compound	symmetry	system	method	remark	result
β-Si3N4	P63/m	Al on Si's site next to interstitial H, charge 0	DFT (r2SCAN)	such values missed their lab check	initial-state N 1s BE shift vs. pristine bulk (one atom, 1.1 Å from defect center) 1.03 eV; initial-state N 1s BE shift vs. pristine bulk (one atom, 1.9 Å from defect center) -0.78 eV; initial-state N 1s BE shift vs. pristine bulk (one atom, 2.3 Å from defect center) -0.81 eV; initial-state N 1s BE shift vs. pristine bulk (one atom, 2.5 Å from defect center) 0.51 eV; initial-state Si 2p ΔBE referenced to the defect-free host (1 atom, distance to defect center 2.5 Å, algebraic minimum over 2 nonequivalent sites at that distance) -0.14 eV; silicon 2p initial-state chemical shift in binding energy, referenced to the perfect lattice and averaged over the 2 atoms in the higher-valued of 2 distinct sets lying 2.5 Å from the centre of the defect 0.34 eV
the gas-phase dissociation InMe(NMe3) → InMe + NMe3	-	-	CCSD(T)//ωB97X-D3(BJ)	not checked against measurements	bond cleavage energy at 0 K 0.51 eV
the intermediate in the aqueous cleavage of the Ga-As bond of Ga(OH)2(H2O)-AsH2 (a cluster model of GaAs) by OH⁻	-	4 further explicit waters, etchant at 1 mol/L, hydrolysis; at this point: with the bond broken and no new group other than water on the metal	ωB97M-V/SMD//B3LYP-D4	-	Ga-As WBO (bond to leaving group) 0.03; charge of the central Ga in Knizia's intrinsic atomic orbital scheme 1.37 e; net atomic charge of the leaving As from IAO population analysis -0.64 e
Cr–I pair (neutral atoms, isolated)	-	energy: CM frame, scattering: classical, potential: repulsive part, state: lowest found	scalar-relativistic ωB97M-V	not checked against measurements	momentum-transfer cross section at 100 eV 4.71 Å²; momentum-transfer cross section at 300 eV 2.89 Å²; momentum-transfer cross section at 1000 eV 1.50 Å²; momentum-transfer cross section at 3000 eV 0.778 Å²
amorphous-phase InGaZnO4	-	O atom (bonded to 3 In; 3.21 Å from the defect) at an O vacancy holding one H (charge -1; as H on metal; the missing O was bonded to 1 In and 3 Ga; nearest metals Ga at 2.0 Å, Ga at 2.2 Å, Ga at 2.5 Å, In at 2.5 Å and In at 2.9 Å)	LAK on r2SCAN geometries	such values missed their lab check; a learned potential made the glass; metals trap two of the electrons, and in HSE06 such forms are almost never as stable as charge +1	¹⁷O quadrupolar coupling constant C_Q 5.48 MHz
model Cu native oxide (Cu2O(100), [μ-OH] = 5.6 nm⁻²) vs. a-SiO2 ([OH] = 4.1 nm⁻²)	-	initial uptake of Hf(NO3)4 with no inhibitor, precursor pressure of 10 Pa	transition-state theory on optB88-vdW//r2SCAN+rVV10 (no better than guessing on published processes)	r2SCAN+rVV10 missed its lab check on sticking probabilities; first steps on ideal surfaces, not a film's selectivity; one patch of a glass that a learned potential made; the limits are for a further step that takes 1 s or no time; the slab has a lower form; this approach missed its lab check on selectivity	lower bound on log10 of the oxidized Cu:SiO2 uptake-rate ratio at 150 °C 0.0; upper limit of lg(R_Cu,ox/R_SiO2) at T = 150 °C 1.5
asymmetric 50.1° grain boundary (2 -3 0)/(-2 8 -7) (Σ39) in fcc Ir	-	-	r2SCAN + Landauer transport	this method missed its lab check	Sharvin-corrected specific resistance 0.597 fΩ m²; R̄ (incident from (2 -3 0) grain) 55.2 %; R̄ (incident from (-2 8 -7) grain) 54.2 %; area-normalised Landauer conductance, G/A 0.9151 ×10¹⁵ S/m²
Cu4 cluster on H-terminated Si(110) (one H per top Si atom)	-	without surface reaction	DFT (PBEsol)	the same calculation in r2SCAN+rVV10 missed its lab check; rests on an intact structure that is metastable against reacting with the surface	energy of the heaped or upright form less the flat-lying form -0.41 eV
Mn–Zr pair (neutral atoms, isolated)	-	putative electronic ground state	scalar-relativistic r2SCAN	-	splitting between the two lowest-energy electron configurations found (R = 0.3 Å) 0.23 eV; splitting between the two lowest-energy electron configurations found (R = 0.4 Å) 0.80 eV; splitting between the two lowest-energy electron configurations found (R = 0.45 Å) 0.99 eV; splitting between the two lowest-energy electron configurations found (R = 0.5 Å) 0.57 eV; splitting between the two lowest-energy electron configurations found (R = 0.6 Å) 0.15 eV; splitting between the two lowest-energy electron configurations found (R = 1.5 Å) 0.91 eV
excess Al atom in non-crystalline La2Si2O7	-	EF = (E_VBM + E_CBM)/2	r2SCAN+rVV10 on r2SCAN geometries	not checked against measurements; a learned potential made the glass	equilibrium charge state 3 e
gas-phase formation of WClF5 and AlCl2F from WF6 and AlCl3 via ligand exchange	-	-	transition-state theory with Eckart tunneling on CCSD(T)//ωB97X-D3(BJ)	not checked against measurements; a lower saddle may exist; its basis overbinds saddles with such heavy atoms, so the barrier is probably too low	log10 k_HPL at 100 °C (k in cm³/molecule/s) -20.0; log10 k_HPL at 200 °C (k in cm³/molecule/s) -19.0; log10 k_HPL at 300 °C (k in cm³/molecule/s) -18.3; log10 k_HPL at 400 °C (k in cm³/molecule/s) -17.7
the reaction SiCl4* → SiCl3* + Cl* on Si-terminated C54-TiSi2(111) precovered with 8.8 Si per nm²	-	1.36 nm² cell	r2SCAN+rVV10//rev-vdW-DF2	the same calculation in rev-vdW-DF2 missed its lab check on clean surfaces' barriers; DFT didn't follow the whole path; it binds differently on the clean surface	transition-state destabilization relative to the clean surface, both energies referenced to the gas (positive = less stable) 0.02 eV
CHC* + O* → C2* + OH* on Rh(111)	-	-	rev-vdW-DF2	this method missed its lab check	reaction barrier referenced to the separately adsorbed reactants 1.72 eV
gas-phase reaction Hf(CH3O)(MeCp)2(CH3) → Hf(CH3O)(MeCp)(CH3) + MeCp	-	-	a collision-limit estimate on ωB97M(2)//PBE0-D3(BJ) with Lindemann falloff	not checked against measurements	log10 of an upper bound on the rate constant in s⁻¹ at 300 °C, in 100 Pa of N2 -15.5
Al(N(CH3)2)F2* → AlF2* + N(CH3)2* on IrAl(110) (mixed Al/Ir termination)	-	-	harmonic transition-state theory on optB88-vdW//rev-vdW-DF2	the same calculation in rev-vdW-DF2 missed its lab check on barriers	log10 of the forward rate constant in s⁻¹ at 200 °C 2.7; log10 of the forward rate constant in s⁻¹ at 300 °C 4.5; log10 of the forward rate constant in s⁻¹ at 400 °C 5.8; log10 of the reverse reaction rate per site in s⁻¹ at unit coverages and 300 °C 8.5; log₁₀ of the surface reaction probability per collision from the gas phase at 300 °C 0.0
CH2NH2* dissociation to CH2NH* + H* over Si-terminated HfSi(210) (lattice constants b < c < a)	-	-	harmonic transition-state theory on rev-vdW-DF2	this method missed its lab check on barriers	log10 of the forward rate constant in s⁻¹ at 200 °C 3.4; log10 of the forward rate constant in s⁻¹ at 300 °C 5.0; log10 of the forward rate constant in s⁻¹ at 400 °C 6.2; log10 of the reverse reaction rate per site in s⁻¹ at unit coverages and 300 °C 2.7
Al-for-Si substitution in the W(110)/a-SiO2/W(110) stack (excess O: 1.8 nm⁻²)	-	within the amorphous SiO2 layer, d = 9.5 Å from the electrode's outermost plane, interface 1, 4 O neighbours, 8.8×10¹³ cm^-2	DFT (r2SCAN)	one site in one model; a lone defect's would differ; not checked against measurements	formation energy at the electrode's Fermi level (against fcc Al and Si) 0.12 eV
amorphous SiO2 surface bearing 4.1 OH groups per nm²	-	(cyclopentadienyl)tris(dimethylamido)hafnium adsorbed on a full inhibitor layer of pivalic acid (bound by tBuCOOH + OH* → C5H9O2* + H2O; 2.8 per nm²), less one molecule per cell,, 1.45 nm² supercell	transition-state theory on ωB97M-V//r2SCAN+rVV10	not checked against measurements; one patch of a glass that a learned potential made; the slab has a lower form; with estimated vibrations	Arrhenius desorption activation energy of the intact molecule at 250 °C 1.03 eV; log10 of the rate coefficient for molecular desorption in s⁻¹ at 150 °C 6.8; log10 of the rate coefficient for molecular desorption in s⁻¹ at 250 °C 9.1; log10 of the rate coefficient for molecular desorption in s⁻¹ at 350 °C 10.7
the reaction Al(C2H5)* + H* → Al* + C2H6* on Al-terminated Al3Ta(110)	-	-	harmonic transition-state theory on r2SCAN+rVV10//rev-vdW-DF2	the same calculation in rev-vdW-DF2 missed its lab check on barriers; a lower minimum lies just before the saddle	log10 of the site-normalized forward rate constant in s⁻¹ at unit coverages, 200 °C -1.5; log10 of the site-normalized forward rate constant in s⁻¹ at unit coverages, 300 °C 1.0; log10 of the site-normalized forward rate constant in s⁻¹ at unit coverages, 400 °C 2.8
bare Mo(110)	-	MoCl5 adsorbed, 1.12 nm² cell	transition-state theory on optB88-vdW//r2SCAN+rVV10	not checked against measurements; a lower, reacted state exists; its electronic state is in doubt	Arrhenius desorption activation energy of the intact molecule at 250 °C 6.13 eV; log10 of the rate coefficient for molecular desorption in s⁻¹ at 150 °C -55.3; log10 of the rate coefficient for molecular desorption in s⁻¹ at 250 °C -41.3; log10 of the rate coefficient for molecular desorption in s⁻¹ at 350 °C -31.8; log10 of the rate coefficient for molecular desorption in s⁻¹ at 450 °C -25.0
MoF5	C2/m	-	r2SCAN+rVV10//rev-vdW-DF2	not checked against measurements; has imaginary modes; open d shells are described poorly without a U	ΔHf(298 K) from Mo(s) and F2(g, 1 bar), harmonic approximation -2.684 eV atom⁻¹
one He atom on free-standing pristine monolayer 1T-HfS2	-	at the vdW adsorption minimum	HSE06-D3(BJ) on r2SCAN+rVV10 geometries	-	computed E_LUMO − E_HOMO at Γ (48 sheet atoms per periodic cell) 2.14 eV
the gas-phase dissociative electron attachment e⁻ + SiMe3(nPr) → SiMe2(nPr) + CH3⁻	-	-	CCSD(T)//ωB97X-D3(BJ)	not checked against measurements	thermodynamic energy threshold E_thr at 0 K 3.90 eV
a-InGaZnO (In:Ga:Zn = 4:1:1)	-	O atom (bonded to 2 In and 1 Ga at 1.85 to 2.25 Å), pristine structure from quench run 3	r2SCAN with semicore states	such values missed their lab check; a learned potential made the glass	¹⁷O quadrupolar coupling constant C_Q 5.63 MHz